First-principles data

| compound | system | functional | remark | result |
|---|---|---|---|---|
| Si | K interstitial (K<sub>i</sub>), 1E20 defects/cc, defect charge +1, free-carrier scattering off | HSE06 (partly with r2SCAN force constants) + T-matrix and Boltzmann transport | the same calculation in r2SCAN missed its lab check on dopants that give free carriers | lattice thermal conductivity at 200 K 147 W/(m K); lattice thermal conductivity at 400 K 72.3 W/(m K); lattice thermal conductivity at 600 K 49.8 W/(m K) |
| (4-21) symmetric tilt boundary in a Σ21 [11-2] bicrystal of fcc Al | - | r2SCAN | not checked against measurements | work of separation 1.66 J/m² |
| reaction Ni(CH<sub>2</sub>CHCH<sub>2</sub>)<sub>2</sub>(g) + 6 SiH<sub>2</sub>I<sub>2</sub>(g) → NiSi<sub>2</sub>(s) + 4 SiHI<sub>3</sub>(g) + 2 CH<sub>3</sub>CHCH<sub>2</sub>(g) + 3 H<sub>2</sub>(g) | - | RPBE//rev-vdW-DF2 | this method missed its lab check, putting depositions too far uphill | electronic reaction energy -2.51 eV; reaction free energy with each gas at 1 bar (200 °C) -3.38 eV; reaction free energy with each gas at 1 bar (300 °C) -3.57 eV; reaction free energy with each gas at 1 bar (400 °C) -3.78 eV |
| amorphous 2:1:1 indium-gallium-zinc oxide | In atom (bonded to 5 O and 1 H; to 6 O without the defect; 2.12 Å from the defect) at an O vacancy holding one H (charge +1; as H on metal; the missing O was bonded to 2 In and 2 Zn; nearest metals Zn at 2.0 Å, In at 2.2 Å, In at 2.2 Å, Zn at 2.5 Å and Zn at 3.5 Å) | LAK on r2SCAN geometries | such values missed their lab check, which had only other elements; a learned potential made the glass | quadrupole coupling C_Q of ¹¹⁵In -103 MHz |
| AlN(0001) with 3/4 ML NH<sub>2</sub> and 1/4 ML NH<sub>3</sub> on the top-layer Al atoms | reaction N-H* + MoO2Br2 → N-MoOBr2(OH)*, 1.00 nm² periodic slab, gas held at 10 Pa | transition-state theory on ωB97M-V//r2SCAN+rVV10 | r2SCAN+rVV10 missed its lab check on sticking probabilities; a lower path may exist; a proton moves first, over the path's highest saddle; includes a surface proton's move; other bonds change too; the polar slab has an unscreened field; with estimated vibrations | log10 of the rate constant of the reaction from the adsorbed state in s⁻¹ (250 °C) 13.0 |
| beta-Si<sub>3</sub>N<sub>4</sub> | H–P defect pair (H<sub>i</sub>–P<sub>Si</sub>), charge -2, C1 symmetry, local vibrational mode: the highest of 2, mainly a stretch of N-H | HSE06 at r2SCAN's lattice | - | harmonic wavenumber 3364 cm-1 |
| amorphous SiO<sub>2</sub> with 4.1 OH/nm² | reaction O-[C5H13O2Si]* + MoO2Cl2 → O-MoOCl2(O[C5H13O2Si])* at a full inhibitor layer of trimethoxy(propyl)silane (bound by Si(nPr)(OMe)3 + H* → SiC5H13O2* + CH4O; 2.8 per nm²), less one molecule per cell,, 1.45 nm² of surface per supercell | HSE06-D3(BJ)//r2SCAN+rVV10 | not checked against measurements; one patch of a glass that a learned potential made; the slab has a lower form | reaction energy (from the separated reactants to the adsorbed products) -0.22 eV |
| bare (100) face of TiN vs. amorphous SiO<sub>2</sub> with 4.1 OH per nm² | initial uptake of tricarbonyl(trimethylenemethane)ruthenium after the inhibitor pyridine (100 Pa; a full layer wherever it stays), P<sub>prec</sub> = 10 Pa | transition-state theory on r2SCAN+rVV10 (no better than guessing on published processes) | this method missed its lab check on sticking probabilities; first steps on ideal surfaces, not a film's selectivity; one patch of a glass that a learned potential made; the limits are for a further step that takes 1 s or no time; the reference surface relaxed to a lower form; the slab has a lower form; this approach missed its lab check on selectivity; uptake on TiN(100) is rough | lower limit of log10 of the uptake rate on TiN(100) over that on SiO2 (150 °C) -22.5; lower limit of log10 of the uptake rate on TiN(100) over that on SiO2 (250 °C) -20.5; lower limit of log10 of the uptake rate on TiN(100) over that on SiO2 (350 °C) -19.1; upper limit of log10 of the uptake rate on TiN(100) over that on SiO2 (150 °C) -15.9; upper limit of log10 of the uptake rate on TiN(100) over that on SiO2 (250 °C) -11.5; upper limit of log10 of the uptake rate on TiN(100) over that on SiO2 (350 °C) -7.7 |